Simulation summary

We ran PBEsol on Sn6Ge8Si5C (Pm) and found that its energy of mixing from Sn3Ge4Si3 and Sn3Ge4C3 in the R3m structure is 8.995 meV/atom.